{"compound": "BiSbSeTe2", "system": "ultrathin sheet", "method": "HSE12s", "remark": "doubtful", "conduction band minimum below the vacuum level [eV]": 4.44}